Simulation summary

hybrid DFT (HSE06) predicts that a (001)-oriented film of SrPd₄Bi₂ (about 11 Å thick (on the ordered crystal's own axes), with Sb for the outermost Bi) has a work function of 3.96 eV.

DFT (PBEsol) predicts that Co₃Pt(1 0 0) surface (I4/mmm) (9.0 Å film) has a work function of 4.93 eV.

rev-vdW-DF2 gives a (100)-oriented film of YPdBC (about 9 Å thick (on the ordered crystal's own axes), with Pt for the outermost Pd) a work function of 4.18 eV.

r2SCAN+SOC gives YHfN₂(112̄0) surface (R3̄m) (4.9 Å film) a work function of 2.83 eV.

vdW-DF-C09 predicts that VWAl(112̄0) surface (P3m1) (4.3 Å film) has a work function of 4.40 eV.

DFT (PBEsol) gives the (110) surface of Ti3Pt5 (P4/mmm) (4.7 Å film) a work function of 4.60 eV.

HISS gives PtTe(1 0 1) surface (P4₂/mmc) (3.4 Å film) a work function of 5.89 eV.

DFT (r2SCAN) gives LaCoAl(1 0 0) surface (Pbcm) (11.1 Å film) a work function of 2.22 eV.

DFT (r2SCAN) predicts that ordered InAs₀.₂₅Sb₀.₇₅(0 1 0) surface (C2/m) (6.2 Å film) has a work function of 4.39 eV.

r2SCAN+rVV10 predicts that CaPt₂Ga₂(1 0 0) surface (P4/nmm) (4.1 Å film) has a work function of 3.81 eV.

hybrid DFT (HSE06) gives MgRuIrSn(1 1 0) surface (F4̄3m) (6.7 Å film) a work function of 4.44 eV.

DFT (r2SCAN) predicts that IrCo₇(112̄0) surface (R3̄m) (3.8 Å film) (remark: doubtful: the cell isn't fully relaxed) has a work function of 4.43 eV.